Computed values

Q: What does DFT (LDA) give for Zr2N2O in I4/mmm (at 3 GPa) (remark: without LO-TO splitting)?
A: The highest phonon wavenumber at q = 0 (without LO–TO splitting) is 803 cm^-1.

Task: estimate the GFN1-xTB (tight binding) result for ZrSi5N8 in R-3m (remark: without LO-TO splitting).
Answer: highest phonon wavenumber at q = 0 (without LO–TO splitting) 757 cm^-1